| formula | symmetry | case | method | remark | frequency of the lowest Γ-point optical mode (negative values denote imaginary frequencies) [cm^-1] |
|---|---|---|---|---|---|
| S3SeSn2 | Pm | - | r²SCAN+rVV10 | - | 72.26 |
| AlFeLa2O6 | I4/m | -1.5% biaxial strain in the (001) plane | SevenNet-0 (machine-learned potential) | not the ground state | -84.38 |